In6C3Te2S (Cm); revPBE+D3(BJ); energy of mixing from In2CTe and In2CS in the R3m structure 4.194 meV/atom